DFT results

## clean TiN(100), RuO4 adsorbed on a full inhibitor layer of butyltrihydroxysilane (bound by Si(nBu)(OH)3 → SiC4H11O3* + ½ H2; 5.6 per nm²), less one molecule per cell,, A = 1.78 nm² per cell
r2SCAN+rVV10 results
remark: its electronic state is in doubt; the adsorbed precursor is ionized, so this holds only at about one per cell
d(O_mol···H_inh), shortest: 1.51 Å
vertical position of the precursor's Ru atom relative to the topmost non-hydrogen atom of the unperturbed layer, positive above: -2.1 Å
net Bader charge of the adsorbed molecule: -0.84 e